Simulation summary

DFT (r2SCAN) run on DyCuCd [P6̄2m, no. 189] finished: electron phonon coupling lambda = 0.33, three lowest branches share of lambda = 22 %, superconducting temperature without 4f moments = 0.00 K, superconducting temperature anisotropic without 4f moments = 0.00 K, Sommerfeld coefficient with phonon enhancement = 4.7 mJ/(K² mol of formula units), states of both spins at Fermi level = 0.50 per eV per atom